Calculations on a metal with a share of the trapped electrons at an O vacancy (charge 0) in amorphous phase of In-Ga-Zn-O with 1:2:1 cation stoichiometry with HSE06 on r2SCAN geometries (remark: such values missed their lab check; a learned potential made the glass; some sites include a lasting rearrangement of the glass) yield an average absolute value of e²qQ/h (C_Q) for ⁶⁷Zn at 5 such sites occupied by zinc of 17.9 MHz, a ⁶⁷Zn NMR quadrupolar coupling magnitude abs(C_Q), lowest of 5 Zn sites of 9.6 MHz, a greatest magnitude of C_Q = e²qQ/h for ⁶⁷Zn among 5 sites where the species is Zn of 29.7 MHz, a site-to-site variation in the absolute ⁶⁷Zn quadrupole coupling constant C_Q (1σ, 5 zinc sites) of 7.8 MHz, a mean abs(C_Q) of ⁷¹Ga for 38 sites with Ga as that atom of 20.0 MHz and a smallest magnitude of the ⁷¹Ga quadrupole coupling constant C_Q over 38 sites where the metal is Ga of 6.4 MHz.